rev-vdW-DF2 run on TaMo4S10 (tantalum molybdenum sulfide) (space group #8), neutral S monovacancy (V_S) (site 5 of 10), 30-atom cell, from the pure elements (remark: doubtful: it includes the strain energy of another functional's geometry) finished: ΔEf = 3.35 eV
PET-OMat-S (machine-learned potential) run on Zr3ZnN (space group Cmcm), neutral Zr vacancy (15-fold site), 30-atom cell, from the pure elements finished: ΔEf = 3.04 eV
DFT-PBEsol run on Pd-Au-Bi compound Pd14AuBi (space group #123), neutral antisite Au on the Pd sublattice (Au_Pd) (site 4 of 5), 32-atom cell, from the pure elements finished: ΔEf = -0.23 eV
rVV10 run on WTiMo2Te8 (tungsten titanium molybdenum telluride) (space group #187), neutral antisite W on the Mo sublattice (W_Mo), 48-atom cell, from the pure elements finished: ΔEf = 0.61 eV
DFT-r2SCAN run on CdGa2SiO6 (space group #164), neutral Ga monovacancy (V_Ga), 40-atom cell, from the pure elements finished: ΔEf = 8.58 eV
SOGGA run on NiTl2OsO6 (nickel thallium osmium oxide) (space group #225), neutral Tl monovacancy (V_Tl), 40-atom cell, from the pure elements (remark: not the ground state; doubtful: it includes the strain energy of another functional's geometry) finished: ΔEf = 1.80 eV
DFT-r2SCAN run on In2PAs (space group Pmm2), neutral In-on-P antisite (site 2 of 3), 32-atom cell, from the pure elements (remark: doubtful) finished: ΔEf = 2.49 eV
mBEEF run on Mn-Ag-Al compound Mn2AgAl3 (space group #123), neutral antisite Al on the Mn sublattice (Al_Mn), 24-atom cell, from the pure elements (remark: doubtful: it includes the strain energy of another functional's geometry) finished: ΔEf = 0.59 eV
r²SCAN+SOC run on Sr2Pt4Si3 (space group C2), neutral He interstitial, 36-atom cell, from the pure elements (remark: doubtful: it includes the strain energy of another functional's geometry) finished: ΔEf = 1.15 eV
r²SCAN+D3(BJ) run on Hf4Se7Te (space group #156), neutral Se monovacancy (V_Se) (site 7 of 7), 36-atom cell, from the pure elements finished: ΔEf = 4.23 eV
DFT-r2SCAN run on In4GaAl2As7 (indium gallium aluminum arsenide) (space group #160), neutral antisite Al on the In sublattice (Al_In) (site 4 of 4), 42-atom cell, from the pure elements finished: ΔEf = -0.58 eV
BLYP run on Al5As2Sb3 (space group Cm), neutral Al vacancy (site 5 of 5), 70-atom cell, from the pure elements (remark: doubtful: it includes the strain energy of another functional's geometry) finished: ΔEf = 2.73 eV
DFT-r2SCAN run on MgZn5O6 (magnesium zinc oxide) (space group #6), neutral interstitial F (F_i), 24-atom cell, from the pure elements finished: ΔEf = -0.21 eV
DFT (LDA) run on Ni-Ag-Al compound Ni2AgAl3 (space group #123), neutral Al monovacancy (V_Al) (8-fold site), 24-atom cell, from the pure elements (remark: doubtful: it includes the strain energy of another functional's geometry) finished: ΔEf = 2.86 eV
optB88-vdW run on Bi2Pd (space group Fm-3m), neutral Pd-on-Bi antisite, 24-atom cell, Pd-rich finished: ΔEf = 0.81 eV
MS0 run on NbMo2ReS8 (space group Imm2), neutral Nb interstitial, 24-atom cell, from the pure elements (remark: doubtful: it includes the strain energy of another functional's geometry) finished: ΔEf = 0.88 eV